Computed values

r2SCAN predicts that Ni2Al (Cmc21) (at 2.5 GPa) has an electronic density of states near the Fermi level (within about 0.2 eV) of 0.708 states/eV per atom.

PBEsol gives TaAgGa (P4/nmm) an electronic density of states near the Fermi level (within about 0.2 eV) of 0.531 states/eV per atom, a Voigt–Reuss–Hill shear modulus of 33.09 GPa, a Young's modulus (Voigt–Reuss–Hill average) of 91.69 GPa, a stiffness matrix element C11 of 169.8 GPa, a stiffness matrix element C12 of 132.7 GPa and a stiffness matrix element C13 of 106.1 GPa.

HSE03 predicts that TiNb5 (Cmmm) (pressure: 5 GPa) has an electronic density of states near the Fermi level (within about 0.2 eV) of 1.200 states/eV per atom.

SG4 gives Ni3In2Ag (P6/mmm) an electronic density of states near the Fermi level (within about 0.2 eV) of 0.790 states/eV per atom.